## TiTe3Se (space group Ama2)
DFT-r2SCAN results
average volume per atom: 28.4 Å³ per atom

## Sn2TeO5 (space group P-421c)
DFT-r2SCAN results
average volume per atom: 17.5 Å³ per atom

## Rb2Ag2SnSe4 (space group C222)
revTPSS results
directionally averaged hole effective mass (harmonic mean): 0.571 mₑ
median of the optical transition energies: 5.135 eV

## Ge3SeTe2 (space group P3m1)
vdW-DF-C09 results
enthalpy of formation: -0.19 eV per atom

## Cr3Al4 (space group I4/mmm), (001) plane strained biaxially by -2.4%
DFT-PBEsol results
net magnetization: 0.27 Bohr magnetons per atom

## Zn4N (space group Pm-3m)
DFT (LDA) results
enthalpy of formation: 0.33 eV per atom

## In3B2AsSb4 (space group Imm2)
r²SCAN+D3(BJ) results
density of electronic states g(E) within roughly 0.2 eV on either side of the Fermi level: 0.122 states/eV per atom

## MoTa2Nb4 (space group C2/m)
DFT-r2SCAN results
density of electronic states g(E) within roughly 0.2 eV on either side of the Fermi level: 1.101 states/eV per atom